First-principles data

Q: What does r2SCAN+rVV10 give for a vacuum-separated HfO2 (111) slab containing 5 cation planes and constructed from the cubic structure (space group Fm-3m) (at -3% biaxial strain, bare, held to its symmetry) (remark: not checked against measurements; keeps its phase only while its symmetry is held)?
A: The diagonal component of the surface stress tensor along the 6.91 Å cell edge (tension positive) is 6.39 N/m, the transverse surface stress (90° to the 6.91 Å cell axis, tensile > 0) is 6.38 N/m and the magnitude of the shear component of the surface stress along the 6.91 Å axis is 0.01 N/m.